Within r2SCAN+rVV10, the band of the skeletal bend at N bonded to two C and two Ir (mixed with the skeletal bend at Ir bonded to 9 Ir and N; the 3rd highest in wavenumber of 3 such; one mode per cell) at the reacting site after the step Ti(NMe2)4 → Ti(NMe2)3* + NMe2* on bare Ir(111) surface (lateral cell size 1.0 nm²) (remark: the product may have lower forms) is found to have a share of the named motion in the band of 46 %.
Within r2SCAN+rVV10, the band of the C-C stretch of CH bonded to two C and Ru (mixed with the bend of CH bonded to two C and Ru; the lower in wavenumber of 2 such; 2 modes per cell) at the reacting site after the step O-H* + Ru(EtCp)(dmpd) → O-Ru(EtCp)* + Hdmpd (dmpd = 2,4-dimethylpentadienyl) on α-cristobalite SiO2(101) with 4.9 single silanols per nm² (1.6 nm² cell) (remark: the product may have lower forms) is found to have a share of the named motion in the band of 46 %.
The band of the bend of OH bonded to Hf (one mode per cell) at the reacting site before the step O-H* + SiCl4 → O-SiCl3* + HCl on hydroxylated (1̄11) face of monoclinic-phase HfO₂ with singly coordinated OH at 2.3 nm⁻² and bridging OH at 2.3 nm⁻² (lateral cell size 1.3 nm²) was studied in r2SCAN+rVV10, where its share of the named motion in the band equals 79 %.
Within r2SCAN+rVV10, the band of the symmetric Ru-C stretch of CH bonded to two C and Ru (one mode per cell) at the reacting site after the step O-H* + RuCp2 → O-Ru(C5H5)* + CpH on hydroxylated α-Al2O3(0001), with 15.3 bridging OH per nm² (1.4 nm² cell) (remark: the product may have lower forms; less sure, as it couples to atoms that were held) is found to have a share of the named motion in the band of 55 %.
The band of the bend of NH bonded to Hf and Si (mixed with the motion of the slab's own bonds; one mode per cell) at the reacting site before the step N-Hf(NH2)(NMe2)2* + NH3 → N-Hf(NH2)2(NMe2)* + HNMe2 (earlier: Hf(NMe2)4 binds at N-H and loses NMe2 as HNMe2, then NH3 replaces the grafted group's NMe2 with NH2, releasing HNMe2) on β-Si₃N₄(0001) with surface densities of 6.0 nm⁻² for NH₂ and 6.0 nm⁻² for NH (lateral cell size 1.5 nm²) was studied in r2SCAN+rVV10, where its share of the named motion in the band equals 42 %.
Within r2SCAN+rVV10, the band of the umbrella of CH3 bonded to three Mo (mixed with the antisymmetric deformation of CH3 bonded to three Mo; one mode per cell) at the reacting site after the step AlMe2(OiPr) → AlMe(OiPr)* + Me* on bare Mo(110) surface (lateral cell size 1.1 nm²) (remark: the product may have lower forms) is found to have a share of the named motion in the band of 79 %.
Within r2SCAN+rVV10, the band of the rock of CH3 bonded to Si (mixed with the antisymmetric Si-C stretch of CH3 bonded to Si; the 2nd highest in wavenumber of 3 such; one mode per cell) at the reacting site after the step SiMe3(NMe2) → SiMe3* + NMe2* on uncovered MgO(100) (lateral cell size 1.4 nm²) (remark: the product may have lower forms) is found to have a share of the named motion in the band of 46 %.
Within r2SCAN+rVV10, the band of the wag of CH2 bonded to C and N (mixed with the umbrella of CH3 bonded to C; 4 modes per cell) at the reacting site after the step Hf(NEtMe)4 → Hf(NEtMe)3* + NEtMe* on bare Ge(100), with buckled dimers (p(2×2)) (1.3 nm² cell) (remark: the product may have lower forms) is found to have a share of the named motion in the band of 59 %.
Within r2SCAN+rVV10, the band of the rock of CH3 bonded to C (the lower in wavenumber of 2 such; 2 modes per cell) at the reacting site after the step Si-H* + Hf(MeCp)2Me(OMe) → Si-Hf(MeCp)2(OMe)* + CH4 on Si(100)-(2×1), with one H on each dimer atom (1.2 nm² cell) (remark: the product may have lower forms) is found to have a share of the named motion in the band of 65 %.
Within r2SCAN+rVV10, the band of the bend of OH bonded to Ga (mixed with the bend of OH bonded to two Zn; the higher in wavenumber of 2 such; one mode per cell) at the reacting site after the step O-H* + AlMe3 → O-AlMe2* + CH4 on OH-terminated amorphous InGaZnO₄ (6.9 OH nm⁻²) (lateral cell size 1.2 nm²) (remark: one small patch, and a learned potential made the glass; the product may have lower forms) is found to have a share of the named motion in the band of 53 %.
Within r2SCAN+rVV10, the band of the skeletal bend at C bonded to O and Ru (mixed with the skeletal bend at Ru bonded to three Al and six C; the 3rd highest in wavenumber of 3 such; one mode per cell) at the reacting site after the step Ru(dmbd)(CO)3 → Ru(dmbd)(CO)2* + CO* (dmbd = 2,3-dimethylbutadiene) on bare Al(111) (1.1 nm² cell) (remark: the product may have lower forms) is found to have a share of the named motion in the band of 50 %.
Within r2SCAN+rVV10, the band of the torsion of OH bonded to Si (mixed with the motion of the slab's own bonds; 2 modes per cell) at the reacting site before the step O-H* + MoO2Cl2 → O-MoO2Cl* + HCl on (0001)-oriented SiC (4H polytype) with one OH bonded to each uppermost silicon atom (lateral cell size 1.0 nm²) (remark: an idealized termination; less sure, as it couples to atoms that were held) is found to have a share of the named motion in the band of 75 %.
Within r2SCAN+rVV10, the band of the bend of OH bonded to three La (mixed with the bend of OH bonded to Hf and two La; the 3rd highest in wavenumber of 4 such; 6 modes per cell) at the reacting site before the step O-H* + O-HfCl3* → (O)2HfCl2* + HCl (earlier: HfCl4 binds at O-H and loses Cl as HCl) on hydroxyl-terminated hexagonal La₂O₃(0001) with a surface OH density of 10.0 nm⁻² (lateral cell size 1.2 nm²) (remark: one of several forms of this termination) is found to have a share of the named motion in the band of 72 %.
The band of the skeletal bend at CH bonded to two C and Pt (mixed with the rock of CH2 bonded to C and Ru; antisymmetric Pt-C stretch of CH3 bonded to Pt; one mode per cell) at the reacting site after the step Pt(MeCp)Me3 → C9H15Pt* + H* (Pt(MeCp)Me3 dissociates at a C-H bond of the ring's methyl) on Ru(0001) with hcp-site O at one-quarter-monolayer coverage in a (2×2) arrangement (lateral cell size 1.0 nm²) was studied in r2SCAN+rVV10 (remark: the product may have lower forms), where its share of the named motion in the band equals 34 %.
Within r2SCAN+rVV10, the band of the rock of CH3 bonded to two Rh (the higher in wavenumber of 2 such; one mode per cell) at the reacting site before the step Me* + H* → CH4 (earlier: CH4 dissociates at a bond to H) on bare Rh(111) (1.0 nm² cell) is found to have a share of the named motion in the band of 79 %.
The band of the rock of CH3 bonded to C (mixed with the rock of CH3 bonded to N; the higher in wavenumber of 2 such; 2 modes per cell) at the reacting site after the step N-H* + Hf(NEtMe)4 → N-Hf(NEtMe)3* + HNEtMe on saturated AlN(101̄0) with one Al–NH₂ bond per topmost Al and one N–H bond per topmost N (lateral cell size 0.9 nm²) was studied in r2SCAN+rVV10 (remark: noisy force constants; the product may have lower forms), where its share of the named motion in the band equals 45 %.